With r²SCAN ΔSCF on r²SCAN+rVV10 geometries, we obtain for a surface Mo atom (bonded to 10 Mo, and to Cl of the adsorbate; level with the adsorbate-free surface's top heavy atom; one of 5 alike) beside the adsorbed product of the step SiCl4 → SiCl3* + Cl* on bare (110)-oriented molybdenum surface (coverage 0.89 per nm²) (remark: its lab check passed, but had no case like this; the product may have lower forms) a Mo 3d5/2 core-electron binding energy (CEBE) from EF on a scale anchored to one measured line of 227.75 eV, a ΔEB(Mo 3d5/2) relative to the substrate line of -0.14 eV, a Mo 3d5/2 XPS shift due to initial-state effects, measured from the substrate's own peak of 0.02 eV and a final-state component of the Mo 3d5/2 CLS (referenced to the substrate line) of -0.16 eV.